Simulation summary

1. monoclinic Cr3ReB8 (Pm, No. 6): r2SCAN meta-GGA formation energy -0.31 eV per atom
2. MnFeO2 (P-4m2): r2SCAN+U formation energy -1.67 eV per atom
3. Bi2SnS4 (Pnma): HSE06 hybrid DFT formation energy -0.36 eV per atom
4. triclinic BF3 (P-1, No. 2): HSE06+D3 formation energy -2.94 eV per atom
5. PtSn3Se4S4 (P-3m1): r2SCAN+rVV10 formation energy -0.44 eV per atom
6. monoclinic ZrSnO4 (Pc, No. 7): r2SCAN meta-GGA formation energy -2.76 eV per atom
7. ThSb2O7 (Imma): HSE06 hybrid DFT formation energy -2.08 eV per atom
8. rhombohedral B5CN4 (R3m, No. 160): r2SCAN meta-GGA formation energy -0.96 eV per atom